Computed values

RPBE//rev-vdW-DF2 run on the reaction CH2C(C)O* → CHC(C)O* + H* on Al/Ru-terminated RuAl(110) finished: activation barrier relative to the adsorbed reactant = 1.43 eV